Computed values

| Formula | Space group | Method | Result |
|---|---|---|---|
| InSnO3 | No. 162 | vdW-DF3-opt1 | average electron effective mass 0.20 mₑ |
| IrCo2PdGa4 | No. 166 | LDA | density of states within about 0.2 eV of the Fermi energy 0.555 states/eV per atom; electron spin polarization in an energy window around EF -6.07 %; maximum site-projected spin moment 0.563 μ_B |